Simulation summary

PET-MAD-S 1.6 (machine-learned potential) predicts that the (110) surface of Sr3Cu2In4 in C2/m (8.6 Å film) (remark: doubtful: the cells may differ in a second way, such as a distortion that only some of them made, so their differences needn't come from the stated change) has a γ_surf of 0.67 J/m².
MS-B86bl predicts that SrPd2Sb2(100) in P4/nmm, tetragonal (film thickness 13.9 Å) (remark: doubtful: it includes the strain energy of another functional's geometry) has a γ_surf of 0.67 J/m².
HSE06 gives Sc4TiSb5(110) in I4/mmm, tetragonal (film thickness 11.5 Å) (remark: doubtful: it includes the strain energy of another functional's geometry) a γ_surf of 0.53 J/m².
PET-OMAD-S (machine-learned potential) gives the (100) surface of MgPd8 in I4/mmm (16.5 Å film) a γ_surf of 1.92 J/m².
r2SCAN predicts that CaYO4(010) in Cm, monoclinic (film thickness 3.7 Å) has a γ_surf of 1.05 J/m².
LDA gives CoVO4(100) in C2/m, monoclinic (film thickness 5.5 Å) (remark: doubtful: it includes the strain energy of another functional's geometry) a γ_surf of 1.05 J/m².
PET-OMAD-S (machine-learned potential) predicts that Pd3Au2Al(010) in Cmmm, orthorhombic (film thickness 12.4 Å) has a γ_surf of 1.64 J/m².
PBEsol predicts that LaPtGe2(001) in Cmcm, orthorhombic (film thickness 4.4 Å) has a γ_surf of 1.19 J/m².
r²SCAN+SOC gives BaInAs(001) in Pnma, orthorhombic (film thickness 9.5 Å) a γ_surf of 0.52 J/m².
MACE-MPA-0 (machine-learned potential) gives Ti3Mo2Co(101) in P4/mmm, tetragonal (film thickness 11.6 Å) a γ_surf of 2.40 J/m².
PBEsol gives Sc3CuO(110) in Cmcm, orthorhombic (film thickness 6.3 Å) a γ_surf of 1.55 J/m².
HSE06 gives Cd2ZnSeTe2(100) in Cmc21, orthorhombic (film thickness 6.6 Å) a γ_surf of 0.26 J/m².
HSE06 predicts that Ca2AsI(11-20) in R-3m, rhombohedral (film thickness 6.5 Å) has a γ_surf of 0.74 J/m².
r2SCAN predicts that the (110) surface of WMo2Cr in P4mm (6.5 Å film) has a γ_surf of 3.22 J/m².
r2SCAN predicts that the (11-20) surface of ZnMoN2 in P63mc (5.8 Å film) has a γ_surf of 2.63 J/m².
PET-OMAD-S (machine-learned potential) predicts that W5Si3-type pentavanadium trisilicide(101) (film thickness 4.2 Å) has a γ_surf of 2.47 J/m².
r2SCAN gives dimagnesium silicide(311) in Fm-3m, cubic (film thickness 11.4 Å) a γ_surf of 1.29 J/m².
r2SCAN gives Cs2CuAuI6(100) in I4/mmm, tetragonal (film thickness 16.1 Å) a γ_surf of 0.10 J/m².
PBEsol predicts that Mn3Si4(001) in I4/mmm, tetragonal (film thickness 9.2 Å) has a γ_surf of 2.53 J/m².
LDA predicts that L12-ordered AgCu3(111) (film thickness 4.3 Å) (remark: doubtful: it includes the strain energy of another functional's geometry) has a γ_surf of 1.53 J/m².
mBEEF predicts that Rb2K2BeAs2(11-20) in R-3m, rhombohedral (film thickness 14.2 Å) (remark: doubtful: it includes the strain energy of another functional's geometry) has a γ_surf of 0.33 J/m².
BEEF-vdW predicts that PbCdOCl2(010) in P21/c, monoclinic (film thickness 12.0 Å) (remark: doubtful: it includes the strain energy of another functional's geometry) has a γ_surf of 0.20 J/m².
optB88-vdW gives the (100) surface of Zr2PtGe2 in P4/mbm (13.1 Å film) (remark: doubtful: it includes the strain energy of another functional's geometry) a γ_surf of 1.56 J/m².
r²SCAN+SOC predicts that the (110) surface of MgPd2Cu in Fm-3m (8.6 Å film) (remark: doubtful: it includes the strain energy of another functional's geometry) has a γ_surf of 1.41 J/m².
r²SCAN+rVV10 predicts that NaTl2CrCl6(10-10) in P-3m1, trigonal (film thickness 17.9 Å) has a γ_surf of 0.18 J/m².
r²SCAN-L gives Ca6Pd5Ag(010) in Cmmm, orthorhombic (film thickness 22.3 Å) (remark: doubtful: it includes the strain energy of another functional's geometry) a γ_surf of 0.74 J/m².
vdW-DF-C09 gives Pd2AgZn6(10-10) in P-62m, hexagonal (film thickness 12.8 Å) (remark: doubtful: it includes the strain energy of another functional's geometry) a γ_surf of 1.82 J/m².
PET-MAD-S 1.6 (machine-learned potential) predicts that the (110) surface of NaTaN2 in I-42d (15.0 Å film) has a γ_surf of 1.93 J/m².
HSE12s gives MgInAl(100) in P4/nmm, tetragonal (film thickness 6.2 Å) (remark: doubtful: it includes the strain energy of another functional's geometry) a γ_surf of 0.56 J/m².
HSE12s predicts that Cd5STe4(100) in I-4m2, tetragonal (film thickness 9.0 Å) (remark: doubtful: it includes the strain energy of another functional's geometry) has a γ_surf of 0.25 J/m².
PBEsol gives CsAg3Se2(100) in C2/m, monoclinic (film thickness 15.2 Å) a γ_surf of 0.45 J/m².
r2SCAN predicts that Nb7Fe6(10-11) in R-3m, rhombohedral (film thickness 4.2 Å) has a γ_surf of 2.67 J/m².